Computed values

cubic LaAlO<sub>3</sub> [Pm-3m] (uniaxial [110] strain of +2%) was studied in GW (G₀W₀@PBE), where its computed smallest direct gap equals 4.688 eV. In the lab, unstrained LaAlO3 (perovskite, R-3c) shows a band gap of 5.6 eV.
Within WC, half-Heusler TiCoSb [F-43m] (+2.4% uniaxial strain along [110]) is found to have a computed smallest direct gap of 1.679 eV.